Calculated properties

| compound | symmetry | theory | calculated direct band gap [eV] |
|---|---|---|---|
| K2PtTe2 | Immm | LAK | 1.604 |